Simulation summary

- rhombohedral CsRb2LaI6 (R3): r²SCAN (remark: without LO-TO splitting) top zone-centre optical mode 129 cm⁻¹
- BaSrBi2S5 (Cm): PET-OMAD-S (machine-learned potential) G_VRH 18.43 GPa, Hill-averaged Young's modulus 49.31 GPa, max. Γ phonon freq. (computed cell) 267.6 cm⁻¹, Poisson's ratio (Hill) 0.338, speed of sound (longitudinal, polycrystalline) 3.817 km/s, polycrystalline shear wave velocity 1.890 km/s
- D019 Mn3Sn: r²SCAN cell length a 5.757 angstrom, lattice parameter c 4.599 angstrom, volumetric mass density 7.134 g/cc, average nearest-neighbor distance 2.827 angstrom [measured: a = 5.66, c = 4.52 Å (Ni3Sn (D0_19) type, single-phase alloy near 21.4 at.% Sn, X-ray diffraction)]
- cubic RhPb2 (Fm-3m): OFR2 calculated electronic band gap 0.00 eV [measured: RhPb2 (C16, I4/mcm): band gap 0 eV (a metal, no gap)]
- IrPt3Rh4 (R-3m): r²SCAN volumetric mass density 17.18 g/cc, average nearest-neighbor distance 2.727 angstrom, cell length a 5.460 angstrom, lattice parameter c 13.36 angstrom, average distance from Ir to its 12 nearest neighbors 2.729 angstrom, average distance from Pt to its 12 nearest neighbors 2.729 angstrom
- tetragonal tantalum monoxide (P4/nmm), [001] axis strained uniaxially by +2.4%: r²SCAN cell length a 2.834 angstrom, lattice parameter c 5.770 angstrom, volumetric mass density 14.11 g/cc, average nearest-neighbor distance 2.178 angstrom, shortest Ta nearest-neighbour distance 2.178 angstrom, longest center-to-vertex distance in the Ta coordination polyhedron 2.509 angstrom
- hexagonal TiRuGe (P-6m2): GGA-PBEsol lowest zone-centre optic mode frequency (negative when imaginary) 29.46 cm⁻¹
- trigonal LaAl2Si2 (P-3m1), under biaxial strain of +3% in the (0001) plane: r²SCAN cell length a 4.353 angstrom, lattice parameter c 6.887 angstrom, volumetric mass density 3.660 g/cc, average nearest-neighbor distance 2.638 angstrom, shortest Si nearest-neighbour distance 2.511 angstrom, longest center-to-vertex distance in the Si coordination polyhedron 2.582 angstrom
- Ti4TaC4 (I4/m): GGA-PBEsol lowest zone-centre optic mode frequency (negative when imaginary) 145.2 cm⁻¹
- tetragonal IrRh3 (P4/mmm): HSE (remark: doubtful: it includes the strain energy of another functional's geometry) formation energy per atom 0.00 eV/atom
- CaAg2SiS4 (I-42m): vdW-DF-C09 (remark: doubtful: it relaxed to a cell whose proportions differ from the given one's by over 8%) calculated min. direct gap 2.127 eV
- orthorhombic Ni2CuAl3 (Cmmm): LDA formation energy per atom -0.56 eV/atom
- hexagonal ordered InGa0.5Al0.5O3 (P-6m2), under biaxial strain of +1.6% in the (0001) plane: PET-OMAD-S (machine-learned potential) E(ε) − E(0) 5.392 meV per atom, average in-plane stress (tensile positive) 4.647 GPa
- CaPdAlSi2 (I-4m2): LDA (remark: doubtful: it includes the strain energy of another functional's geometry) formation energy per atom -0.69 eV/atom
- monoclinic AuGeAs2 (C2/m), under biaxial strain of +1.5% in the (010) plane, other dimensions fixed: LDA mean density of states in a window of roughly ±0.2 eV centred on E_F 0.354 states/eV per atom, mean Fermi velocity ⟨v_F⟩ 8.741 10⁵ m/s
- monoclinic Rb2H2SSe (Pm): r²SCAN volume per atom 28.1 Å³/atom